Simulation summary

According to optB88-vdW//rev-vdW-DF2, the reaction SiF2I* → SiFI* + F* on Co/Si-terminated CoSi(100) (remark: the same calculation in rev-vdW-DF2 missed its lab check; no saddle was found on the path) has a barrier along the proposed path, relative to the adsorbed reactant of 0.61 eV. According to HSE06 hybrid DFT, F on the P site (F$_{\mathrm{P}}$) in zinc blende BP has an emission bandwidth at 300 K for electron capture by a center of charge +1 of 0.22 eV. At the DFT (PBEsol) level, (Al, F) co-doped anatase TiO$_2$ (2 Al_Ti + 2 F_O in 8 f.u.) (lowest arrangement found, stress-free) (remark: the same calculation in r2SCAN+rVV10 missed its lab check; these methods wrongly put other TiO2 phases below rutile) shows a relative phase energy E − E(rutile) of 3.8 meV per formula unit. According to transition-state theory on r²SCAN+rVV10, the reaction [C2H3O2]* + HfCpCl3 → Cl* + [C2H3O2]Hf(C5H5)Cl2* (HfCpCl3 = trichloro(cyclopentadienyl)hafnium) at a full inhibitor layer of acetic acid (bound by AcOH → C2H3O2* + ½ H2; 7.4 per nm²), less one molecule per cell, on bare (110) face of tungsten (1.48 nm² cell, gas at 10 Pa) (remark: not checked against measurements; a product has no bond to the surface, and might desorb; an unconfirmed saddle; the product can fall back, so it assumes a further step that takes 1 s; with estimated vibrations) has a log10 of the site-normalised net rate (s⁻¹) at 150 °C, parallel reactions not considered of -23.7, a log10 of the site-normalised net rate (s⁻¹) at 250 °C, parallel reactions not considered of -19.5 and a log10 of the site-normalised net rate (s⁻¹) at 350 °C, parallel reactions not considered of -17.6. At the a collision-limit estimate on ωB97M-V//PBE0-D3(BJ) level, the gas-phase reaction ZnCl(OSiH3) → Zn(OSiH3) + Cl (remark: not checked against measurements) shows an upper limit of log10 k∞ (k∞ in s⁻¹) at 200 °C of -31.3, an upper limit of log10 k∞ (k∞ in s⁻¹) at 300 °C of -22.9 and an upper limit of log10 k∞ (k∞ in s⁻¹) at 400 °C of -17.0. At the DFT (PBEsol) level, CaNi$_2$Si (space group P6$_3$/mmc) (r2SCAN structure) shows a ρλ along the a axis at constant λ of 7.23 ×10⁻¹⁶ Ω m², a (ρ₀λ)_c, constant mean free path of 34.1 ×10⁻¹⁶ Ω m² and a ρλ product (constant mean free path, from the direction-averaged conductivity) of 9.80 ×10⁻¹⁶ Ω m². According to rev-vdW-DF2, Al(C$_2$H$_7$N)H$_3$(cr) (SMILES code CNC for C$_2$H$_7$N) (molecular crystal, space group P21/c, 4 formula units per primitive cell) has an average Al-N bond distance of 2.054 angstrom, a shortest H···H contact between neighboring molecules of 1.67 angstrom, a min. intermol. N-H dist. of 2.69 angstrom, a min. intermol. C-H dist. of 3.06 angstrom and a shortest Al···Al contact between neighboring molecules of 2.84 angstrom. At the HSE06 on r²SCAN geometries level, an interstitial Ba in fluorinated silica glass (SiOF) containing 7% F (charge +2, Fermi level at mid-gap, mean over cells' lowest sites) (remark: not checked against measurements; the glass is a bond-switching model) shows an incorporation energy relative to an isolated Ba atom of -4.93 eV. According to ωB97X-D3(BJ), the transition state for gas-phase ligand exchange between RhCl(CO)$_2$ and AlH$_3$ to give RhH(CO)$_2$ and AlH$_2$Cl (singlet path, step 2 of 2) has a Rh-Cl bond length (bond that breaks during the reaction) of 2.59 angstrom, a Mayer bond order for the rhodium–chlorine bond that undergoes cleavage in the reaction of 0.33, an Al-H bond length (bond that breaks during the reaction) of 1.82 angstrom, a Mayer bond order for the aluminum–hydrogen bond that undergoes cleavage in the reaction of 0.40, a Rh–H distance (bond formed in the reaction) of 1.69 angstrom and a Mayer bond order for the rhodium–hydrogen bond established in the course of the reaction of 0.47. At the DD-RSH-CAM level, Ru on the Ta site (Ru$_{\mathrm{Ta}}$) in B-Ta$_2$O$_5$ (space group C2/c) shows a zero-phonon energy for electron capture at a centre of charge 0 of 2.84 eV, a relaxation energy for electron capture in charge state 0 of 0.88 eV, an avg. phonon energy (e⁻ capture at q = 0) of 93 meV, a lower bound to the Huang-Rhys S factor for electron capture at a centre in charge state 0 of 9.4, a classical activation energy for non-radiative electron capture by a centre of charge 0 of 1.09 eV and an emission peak energy for radiative electron capture in charge state 0 of 1.96 eV. At the r²SCAN-D4//ωB97X-D3(BJ) level, the electron-attachment-induced fragmentation of vapor-phase PCl$_2$ into PCl⁻ and neutral Cl (remark: not checked against measurements) shows a thermochemical threshold at 0 K of 2.32 eV. According to PBE0-D3(BJ), the gas-phase reaction SiHMe(OEt)2 + H2O → SiMe(OH)(OEt)2 + H2 has a magnitude of the imaginary frequency at the transition state of 1258 1/cm, an interatomic distance between oxygen and hydrogen in the transition state, for the bond that breaks of 1.183 angstrom, an interatomic distance between silicon and hydrogen in the transition state, for the bond that breaks of 1.795 angstrom, a d‡(H···H), forming bond of 1.052 angstrom and a r‡(Si···O), forming of 1.874 angstrom. According to ωB97M-V//r²SCAN+rVV10, the reaction AlH2* + F* → Al vacancy + AlH2F(g) at a top Al atom (originally bonded to 5 F) on α-AlF3(11-20) (1.39 nm² cell) (remark: not checked against measurements) has a desorption energy of the etching product of 3.37 eV. According to r²SCAN+rVV10, the band of the bend of SiH bonded to Ge and two Si (the higher in wavenumber of 2 such; one mode per cell) at the reacting site before the step H* + Cl* → HCl(g) (at the two atoms of one dimer (Si-H and Ge-Cl)) on otherwise clean Si(001)-2×1 (2.4 nm² cell) has an ω$_{harm}$ of 623 1/cm and an ω$_{harm}$ (D in place of H) of 458 1/cm. At the r2SCAN meta-GGA level, Bi on Cu's site at the top of the slip by 1/2[1-10] on (110) in Cu (space group Fm-3m) shows a Bader charge on Bi at the site closest to the fault plane of 0.20 e, a nearest-neighbour distance of Bi at the site closest to the fault plane of 2.513 angstrom, a Bader charge of Bi far from the fault of 0.14 e, a nearest-neighbor distance of Bi far from the fault of 2.651 angstrom and a relaxation volume Ω$_{rel}$ in the bulk-like region distant from the fault of 16.0 Å^3. According to optB88-vdW//rev-vdW-DF2, the reaction Ir(MeCp)(chd)* + O* → Ir(cyclo[C(CH2)CHCHCHCH])(chd)* + OH* on Ir(111) precovered with 7.4 O per nm² (1.61 nm² cell, chd: 1,3-cyclohexadiene) (remark: the same calculation in rev-vdW-DF2 missed its lab check on clean surfaces' barriers; an adsorbed state may be short-lived) has a barrier height from the separately adsorbed reactants of 1.06 eV. According to r²SCAN+rVV10, hydroxylated rutile SnO2(110), with 4.7 terminal OH and 4.7 bridging OH per nm², after adsorbing 3.1 HF per nm² (1.29 nm² cell) (remark: sensitive to the slab's thickness) has a vacuum-referenced VBM of the slab's upper half of -7.35 eV and a conduction band minimum of the slab's upper half relative to vacuum of -5.10 eV. At the r²SCAN+rVV10 level, a full inhibitor layer of ethanol (bound by EtOH + OH* → C2H5O* + H2O) on amorphous WO$_3$ with 4.1 OH/nm² (model of the native oxide on W) (1.46 nm² cell, 3.4 molecules per nm²) (remark: this method missed its lab check on layers' densities and losses; another form might fill its gaps; one patch of a glass that a learned potential made; this layer may not form) shows an average reaction energy per molecule of -0.23 eV and a reaction energy for re-adsorption of the most weakly bound molecule of 0.00 eV. According to PBE0-D3(BJ), the gas-phase reaction Ti(NEt2)4 + H2S → Ti(NEt2)3(SH) + HNEt2 has a magnitude of the imaginary frequency at the transition state of 896 1/cm, an interatomic distance between sulfur and hydrogen in the transition state, for the bond that breaks of 1.603 angstrom, an interatomic distance between titanium and nitrogen in the transition state, for the bond that breaks of 2.043 angstrom, a r‡(N···H), forming of 1.365 angstrom and a r‡(Ti···S), forming of 3.814 angstrom. According to DFT-LDA, SrTiO$_3$ perovskite with 2 N on O sites and 1 oxygen vacancy per 8 f.u. (lowest arrangement found, stress-free, space group P1, pseudocubic axes a ≤ b ≤ c) (remark: the same calculation in PBEsol on the r2SCAN+rVV10 structure missed its lab check) has an ion-clamped dielectric constant in the a direction of 6.26, a bb component of the electronic dielectric tensor of 6.32 and a high-frequency dielectric constant along c of 6.59. At the r2SCAN meta-GGA level, an O atom (bonded to 1 In, 1 Ga and 1 Zn; 2.74 Å from the defect) at an O vacancy holding one H (charge +1; as H on metal; the missing O was bonded to 1 In, 1 Ga and 1 Zn; nearest metals Ga at 2.0 Å, Zn at 2.0 Å, In at 2.5 Å, Zn at 3.2 Å and In at 3.4 Å) in am-InGaZnO$_4$ (remark: such values missed their lab check; a learned potential made the glass) shows an oxygen-17 quadrupolar coupling C_Q of 5.33 MHz and a quadrupolar asymmetry parameter η$_Q$ of 0.61. At the optB88-vdW//rev-vdW-DF2 level, the (111) surface plane of NiSi$_2$ (space group Fm-3m) (outer planes as cut: Si/Si/Ni/Si at depths of 0.0/1.6/2.4/3.1 Å) (remark: not checked against measurements; in this method the crystal is unstable against its neighbouring phases) shows a surface energy γ (at mid-range chemical potentials) of 1.38 J/m2. According to RPBE//r²SCAN+rVV10, the reaction Te (adatom) + Si (top layer) → Te (top layer) + Si (adatom) (an adatom's exchange into the top layer) on clean strained-Si (001) surface (2×1, +3.0% in-plane strain) (2.51 nm² cell) (remark: not checked against measurements; a bare dimer is flat rather than buckled in some state; its electronic state is in doubt; on this stretched face a flat dimer may be lower) has a ΔE‡ (from the start of the path) of 1.41 eV, a reverse activation energy of 1.41 eV and a ΔE‡_overall, largest rise from any state to a subsequent one of 2.08 eV. According to HSE06 on r²SCAN+rVV10 geometries, wurtzite GaN with Mg on 12.5% of the cation sites and Si on 12.5% of the cation sites (stress-free, one quasi-random Ga36Mg6Si6N48 cell, uniform polarization reversal through the layered hexagonal structure) (remark: not checked against measurements) has a transition-state energy for polarization switching, relative to the initial polar state of 427.6 meV per formula unit.